DFT results

According to LAK on r²SCAN geometries, an O atom (bonded to 2 In and 1 Zn at 1.99 to 2.08 Å) in amorphous InGaZnO4 (defect-free, quenched sample 5) (remark: such values missed their lab check; a learned potential made the glass) has a quadrupole coupling C_Q of ¹⁷O of 2.78 MHz.